SbSeCl [R-3m], sheet, 2 layers; PBEsol+D3(BJ); VBM depth below vacuum 5.79 eV
(110)-oriented Mg2ZnS2Se surface [Cmc21], 18.0 Å film; DFT (LDA); VBM depth below vacuum 6.52 eV
(010)-oriented Cd4ZnS5 surface [Imm2], 10.2 Å film; DFT (PBEsol); VBM depth below vacuum 5.94 eV
(010)-oriented Rb2LiAs surface [Cmcm], 20.5 Å film; DFT (r2SCAN); VBM depth below vacuum 2.57 eV
(100)-oriented RbMgBi surface [P4/nmm], 12.4 Å film; hybrid DFT (HSE06); VBM depth below vacuum 3.59 eV
RbKCdO2 [I4mm], (110) surface, 5.6 Å film; DFT (r2SCAN); VBM depth below vacuum 3.95 eV
InGa2PSb2 [Cm], (010) surface, 6.4 Å film; DFT (LDA); VBM depth below vacuum 4.89 eV
In3Al2AsSb4 [C2], (100) surface, 14.9 Å film; DFT (PBEsol); VBM depth below vacuum 4.88 eV
KScSe2 [R-3m], (11-20) surface, 9.9 Å film; HISS; VBM depth below vacuum 5.16 eV
(11-20)-oriented MgBe2P2 surface [P-3m1], 5.4 Å film; HSEsol; VBM depth below vacuum 5.49 eV
(100)-oriented In2Ga2AlAs5 surface [I-4m2], 6.2 Å film; DFT (r2SCAN); VBM depth below vacuum 5.13 eV
MoSeTe [P63mc], nanosheet, 2 layers; rev-vdW-DF2 (remark: doubtful); VBM depth below vacuum 5.73 eV
(10-10)-oriented CdGa2HfO6 surface [P-3m1], 5.9 Å film; DFT (r2SCAN); VBM depth below vacuum 6.06 eV
VSe2H, neutral H vacancy defect (Va_H) in a sheet, 48-atom cell; DFT (PBEsol); VBM depth below vacuum 5.54 eV
(001)-oriented CsBH4 surface [F-43m], 7.2 Å film; HISS; VBM depth below vacuum 7.84 eV
(001)-oriented cubic Zr2C surface [Fd-3m], 4.7 Å film; hybrid DFT (HSE06); VBM depth below vacuum 3.48 eV